Crystal	Symmetry	Case	Functional	Remark	Result
AgSnTeO<sub>6</sub>	C2/c	600 K	DFT-r2SCAN	-	phonon thermal conductivity 3.4 W m-1 K-1; lattice thermal conductivity κ<sub>l</sub> in the absence of isotopic disorder 3.4 W m-1 K-1; lattice thermal conductivity including grain-boundary scattering (100 nm grains) 2.7 W m-1 K-1; phonon thermal diffusivity 1.2 mm²/s; volumetric heat capacity at constant volume 2.94 MJ/(m³ K); heat-capacity-weighted relative anharmonic linewidth (% of phonon frequency) 2.4
Y<sub>2</sub>SnTe<sub>4</sub>	C2/m	holes	r²SCAN + spin-orbit coupling	The undoped crystal's own electrons and holes change the coefficient by 10 μV/K or more up to 10¹⁸ per cm³ at 600 K and up to 10¹⁹ at 900 K, and the second set's often at heavier doping and lower temperature too. Those values, of which some even have their sign reversed, hang on the gap, and on giving electrons and holes the same relaxation time. r2SCAN usually makes a gap too narrow. HSE06 gives these bands a gap of 0.77 eV	Seebeck coefficient S at T = 900 K and doping concentration 1e+18 cm⁻³ -75 uV/K; Seebeck coefficient S at T = 900 K and doping concentration 1e+19 cm⁻³ 279 uV/K; Seebeck coefficient S at T = 900 K and doping concentration 1e+20 cm⁻³ 222 uV/K; Seebeck coefficient S at T = 900 K and doping concentration 1e+21 cm⁻³ 81 uV/K
LaPdSi	I41md	-	DFT-r2SCAN	-	temperature coefficient of resistance (TCR) at 300 K 0.36 % per K; specific electrical resistance at 77 K 14 micro-ohm cm; resistivity of a 8 nm nanowire along the most favorable of the three axes at 300 K 88 micro-ohm cm; current-weighted carrier mean free path ℓ (300 K) 3.1 nm; Drude relaxation time at 300 K 6.2 fs; electronic thermal conductivity LσT at 300 K (Wiedemann–Franz) 8.9 W m-1 K-1
rubidium barium phosphate	Pnma	300 K	DFT-r2SCAN	-	lattice thermal conductivity along the a axis within a single 100 nm grain 1.1 W m-1 K-1; intragrain lattice thermal conductivity along b for a grain size of 100 nm 1.1 W m-1 K-1; intragranular κ<sub>lat</sub> along the c axis (grain size 100 nm) 0.87 W m-1 K-1
MgCdSe<sub>2</sub>	I-42d	300 K	r²SCAN+rVV10	-	phonon thermal conductivity 5.2 W m-1 K-1; lattice thermal conductivity κ<sub>l</sub> in the absence of isotopic disorder 5.3 W m-1 K-1; lattice thermal conductivity including grain-boundary scattering (100 nm grains) 2.5 W m-1 K-1; phonon thermal diffusivity 3.6 mm²/s; volumetric heat capacity at constant volume 1.43 MJ/(m³ K); heat-capacity-weighted relative anharmonic linewidth (% of phonon frequency) 1.2
double perovskite Ba2CoReO6	-	-	r²SCAN+U	-	ΔH<sub>f</sub> -2.43 eV per atom
lanthanum ditelluride	P4/nmm	electrons	r²SCAN + spin-orbit coupling	The undoped crystal's own electrons and holes change the coefficient by 10 μV/K or more up to 10²¹ per cm³ at 300 K, up to 10²¹ at 600 K and up to 10²¹ at 900 K, and the second set's often at heavier doping and lower temperature too. Those values, of which some even have their sign reversed, hang on the overlap, and on giving electrons and holes the same relaxation time. r2SCAN can close a real gap	Seebeck coefficient S at T = 900 K and doping concentration 1e+18 cm⁻³ 3 uV/K; Seebeck coefficient S at T = 900 K and doping concentration 1e+19 cm⁻³ 3 uV/K; Seebeck coefficient S at T = 900 K and doping concentration 1e+20 cm⁻³ 3 uV/K; Seebeck coefficient S at T = 900 K and doping concentration 1e+21 cm⁻³ 5 uV/K
ZnB2S4O16	P2_1/c	-	DFT-r2SCAN	-	frequency of the most intense IR-active phonon 880 1/cm; band strength A of the most intense IR absorption 2494 km/mol; IR intensity summed over all modes 17886 km/mol; maximum polar-mode LO frequency ω<sub>LO</sub> 1414 1/cm
Li<sub>2</sub>IrGa	F-43m	electrons	r²SCAN + spin-orbit coupling	The undoped crystal's own electrons and holes change the coefficient by 10 μV/K or more up to 10²¹ per cm³ at 300 K, up to 10²¹ at 600 K and up to 10²¹ at 900 K, and the second set's often at heavier doping and lower temperature too. Those values hang on the overlap, and on giving electrons and holes the same relaxation time. HSE06 gives these bands no gap	Seebeck coefficient S at T = 600 K and doping concentration 1e+18 cm⁻³ -9 uV/K; Seebeck coefficient S at T = 600 K and doping concentration 1e+19 cm⁻³ -9 uV/K; Seebeck coefficient S at T = 600 K and doping concentration 1e+20 cm⁻³ -9 uV/K; Seebeck coefficient S at T = 600 K and doping concentration 1e+21 cm⁻³ -8 uV/K
lithium niobate-type magnesium titanate	-	600 K	DFT-r2SCAN	-	median mean free path of heat-carrying phonons 12 nm; κ-weighted median phonon speed 4.7 km s⁻¹; median τ<sub>ph</sub> (heat carriers) 2.2 ps
tristrontium tungstate	R-3	-	DFT-r2SCAN	-	vibrational contribution to the free energy at 50 K 57 meV/atom; vibrational contribution to the free energy at 100 K 55 meV/atom; vibrational contribution to the free energy at 200 K 44 meV/atom; vibrational contribution to the free energy at 298 K 24 meV/atom; vibrational contribution to the free energy at 600 K -74 meV/atom; vibrational contribution to the free energy at 1000 K -260 meV/atom
SbO(PO<sub>4</sub>)	C2/c	holes	HSE06 + spin-orbit coupling	-	Seebeck coefficient S at T = 600 K and doping concentration 1e+18 cm⁻³ 814 uV/K; Seebeck coefficient S at T = 600 K and doping concentration 1e+19 cm⁻³ 615 uV/K; Seebeck coefficient S at T = 600 K and doping concentration 1e+20 cm⁻³ 418 uV/K; Seebeck coefficient S at T = 600 K and doping concentration 1e+21 cm⁻³ 226 uV/K